Simulation summary

Calculations on a (10-10)-oriented film of GeNb3Si2Ti3 (around 12 Å in thickness, indices relative to the ordered structure's axes, outermost Si exchanged for Pb) with HSE yield a calculated band gap of 0.00 eV.

Calculations on USb (Fm-3m) with r²SCAN yield a density of electronic states g(E) within roughly 0.2 eV on either side of the Fermi level of 0.973 states/eV per atom, a ⟨vF⟩ of 1.491 10⁵ m/s, a near-EF spin polarization of 83.77 % and a maximum atom-resolved spin moment of 2.690 μ_B. As measured, USb (Fm-3m) has an ordered moment of 2.82 μB (rock-salt, for U, neutron scattering).